{"compound": "Al3MoTi4", "space_group": "I4/mmm", "method": "PBEsol", "atomic volume [Å3/atom]": 15.6}
{"compound": "In5N2PSb2", "space_group": "Cm", "method": "HSE03", "atomic volume [Å3/atom]": 23.8}
{"compound": "SSc2", "space_group": "P4/nmm", "method": "r²SCAN-L", "atomic volume [Å3/atom]": 20.3}
{"compound": "La3TlZn2", "space_group": "P-3m1", "method": "PBEsol", "atomic volume [Å3/atom]": 26.8}
{"compound": "Al2GaInSb4", "space_group": "P-4m2", "system": "external pressure of 3 GPa", "method": "r2SCAN", "atomic volume [Å3/atom]": 29.2}
{"compound": "Pb5S2Se2Te", "space_group": "R3m", "method": "r2SCAN", "atomic volume [Å3/atom]": 29.3}
{"compound": "scheelite-type BiNaO8W2", "space_group": "I-4", "method": "PET-OMAD-S (machine-learned potential)", "atomic volume [Å3/atom]": 13.2}
{"compound": "GeSiC", "space_group": "P3m1", "system": "at 12 GPa", "method": "PBEsol", "atomic volume [Å3/atom]": 12.7}
{"compound": "RuB", "space_group": "P-6m2", "method": "LDA", "atomic volume [Å3/atom]": 9.7}
{"compound": "NiSi4Ti", "space_group": "R-3m", "system": "uniaxial [11-20] strain of +0.75%", "method": "PBEsol", "atomic volume [Å3/atom]": 14.5}
{"compound": "Au2AgSn", "space_group": "P4/mmm", "method": "r²SCAN+rVV10", "atomic volume [Å3/atom]": 19.1}
{"compound": "PdAuZn", "space_group": "Cm", "system": "-2.25% biaxial strain in the (001) plane", "method": "HSE06", "atomic volume [Å3/atom]": 15.2}